At the r2SCAN+U level, Cu₄O₄V in No. 11 shows a ferromagnetic stabilization energy relative to the lowest competing magnetic order of -75 meV per magnetic atom.